Calculated properties

With optB88-vdW, we obtain for NbOFBr2 (space group C2) (remark: doubtful) a conduction-band effective mass of 4.18 m0.
With vdW-DF-cx, we obtain for Sr₆SeSTe₄ (space group No. 12) (remark: doubtful) a conduction-band effective mass of 0.34 m0.
Calculations on ordered Sr₀.₈Ca₀.₂S (space group No. 139) with mBEEF (remark: doubtful) yield a conduction-band effective mass of 0.45 m0.
With PBEsol, we obtain for Ga₂Te₂Se (space group No. 109) a conduction-band effective mass of 0.38 m0.
Calculations on ZnC₄H₄Se₄ (space group No. 5) with r²SCAN (remark: doubtful) yield a conduction-band effective mass of 1.86 m0.
With r²SCAN+D4, we obtain for Cd₅HgTe₆ (space group No. 156) a conduction-band effective mass of 0.07 m0.
Calculations on CaSb2TiO6 (space group R3) with MS1 (remark: doubtful) yield a conduction-band effective mass of 3.17 m0.
Calculations on ZnCdGa4O8 (space group C2/m) with PBEsol yield a conduction-band effective mass of 0.20 m0.
Calculations on GaAl₃PSb₃ (space group No. 8) with PBEsol+D3(BJ) yield a conduction-band effective mass of 0.08 m0.
Calculations on Ag2AlBSe4 (space group I-4) with r²SCAN yield a conduction-band effective mass of 0.16 m0.
Calculations on Hg₄Mg₂SeTe₅ (space group No. 8) with HSE06 yield a conduction-band effective mass of 0.06 m0.
Calculations on ordered Hf₀.₇₅Zr₀.₂₅O₂ (space group No. 1) with PBEsol yield a conduction-band effective mass of 1.34 m0.
Calculations on NaInI₄ (sodium tetraiodoindate) (space group No. 82) with r²SCAN yield a conduction-band effective mass of 0.90 m0.
With r²SCAN+D3(BJ), we obtain for Sc₂Te₃ (scandium(III) telluride) (space group No. 148) a conduction-band effective mass of 0.90 m0.
Calculations on Cs₄HgP₂ (space group No. 166) with PBEsol yield a conduction-band effective mass of 0.30 m0.
With HSE06, we obtain for CsKSe (space group P42/mmc) a conduction-band effective mass of 0.35 m0.
Calculations on PbHgSeTe (space group No. 156) with HSE06 (remark: doubtful: the gap is so narrow that the bands may be inverted) yield a conduction-band effective mass of 0.20 m0.
Calculations on Sr₃PCl₃ (space group No. 221) with PBEsol yield a conduction-band effective mass of 0.41 m0.
With r²SCAN+D3(BJ), we obtain for GeBiTe₂Se (space group No. 5) a conduction-band effective mass of 0.13 m0.
Calculations on K₂AlInO₄ (space group No. 10) with LDA yield a conduction-band effective mass of 0.35 m0.
Calculations on Ga2Al3N5 (space group Imm2) with LDA yield a conduction-band effective mass of 0.27 m0.
Calculations on AgNa₂YCl₆ (space group No. 146) with PBEsol yield a conduction-band effective mass of 0.96 m0.
With BLYP+D3(BJ), we obtain for Rb₂PBr₅ (space group No. 107) a conduction-band effective mass of 0.62 m0.
Calculations on HfZr₂SSe₅ (space group No. 8) with MS1 (remark: doubtful) yield a conduction-band effective mass of 0.52 m0.
With PBEsol, we obtain for CsTaOBr2Cl2 (space group C2) a conduction-band effective mass of 1.44 m0.
Calculations on Sr₃Sc₂Li₂O₅Se₂ (space group No. 139) with LDA yield a conduction-band effective mass of 0.44 m0.
With r²SCAN, we obtain for ordered Ba₀.₅Sr₀.₅Te (space group No. 160) a conduction-band effective mass of 0.52 m0.
Calculations on GaAl₃P₃Sb (space group No. 38) with TASK (remark: doubtful) yield a conduction-band effective mass of 0.26 m0.
Calculations on HfSiS4 (space group I41/amd) with r²SCAN+D3(BJ) yield a conduction-band effective mass of 0.37 m0.
With r²SCAN, we obtain for RbKPb₂S₃ (space group No. 8) a conduction-band effective mass of 0.75 m0.
Calculations on Tl2PdClBr3 (space group Amm2) with PBEsol yield a conduction-band effective mass of 0.65 m0.
With r²SCAN+rVV10, we obtain for B₂Al₂P₃As (space group No. 156) a conduction-band effective mass of 0.28 m0.